Task: estimate the PBEsol result for the (001) surface of α-Cr (t_film = 8.5 Å) (remark: doubtful).
Answer: E_surf 4.0 J/m²
Measurements on Cr (bcc, Im-3m) find a mean surface energy of 2.2 J/m².